Calculated properties

Crystal & Method & Remark & Result \\
\hline
Pnma PdSi(011) on R-3m MgB9N(10-11) & r2SCAN+rVV10 & - & shortest distance across 1.77 Å; interface dipole 0.471 eV \\
InGaAs2(100) [P-4m2] [zincblende (110)] with a Dy2O3(110) [Ia-3] overlayer, lattice match 2 & r2SCAN+rVV10 with HSE06 band edges & 4f levels left out & valence offset (film less substrate) -2.77 eV; conduction offset (film less substrate) 2.17 eV \\
GaSb/In0.1875Al0.25Ga0.5625Sb heterojunction on GaSb(001) & HSE06 + SOC & - & electron barrier from the first layer into the second 0.175 eV; hole barrier from the first layer into the second 0.0417 eV; calculated first layer's gap 0.589 eV; calculated second layer's gap 0.806 eV \\
Ti3AlC(100) [Pm-3m]/Ta2C(01-11) [P-3m1] stack & r2SCAN+rVV10 & - & work of separation 4.40 J/m²; shortest distance across 2.16 Å; contact potential -0.148 eV \\